Computed values

crystal, symmetry, case, theory, remark, theoretical energy band gap [eV], measured
Sc₃Al₂InN₆, C2/m, under biaxial strain of +1.5% in the (001) plane, PBE0, -, 2.70, -
zinc-blende GaP, F-43m, -3% biaxial strain in the (001) plane, GW (G₀W₀@PBE), -, 1.90, "unstrained GaP (zinc-blende, F-43m): band gap = 2.3 eV (indirect)"
TiMoN, I4̄m2, -1% [001] uniaxial strain, LDA, -, 0.00, -
GaSbSeTe₂, -, 2D slab, PBE+D4, doubtful: the gap is so narrow that the bands may be crossed or inverted, 0.13, -
Lu₃C₂I, P3̄m1, -, PW91, -, 0.41, -
CdCl2, P42/nmc, -, GW (G₀W₀@PBE), -, 4.67, "CdCl2 (phase not stated): band gap = 6.7 eV (35 K, approximate, onset of interband transition above exciton peak, reflectance)"
HfZr2Ti3N6, P3m1, -, MS2, -, 0.00, -
Ta₄NbN₅, Amm2, under biaxial strain of -2% in the (001) plane, PBE, -, 0.00, -
ZrVWC₂, R3m, under biaxial strain of +2.4% in the (0001) plane, PBE, -, 0.00, -
BiSbSe3, -, "sheet, +1.5% biaxial strain in its plane", PBE0@PBE, -, 1.61, -
V₄AlTe₈, F4̄3m, -, HSE06, -, 0.00, -
ZrGeO₄, Cmmm, -, HSE06@PBE, -, 3.23, -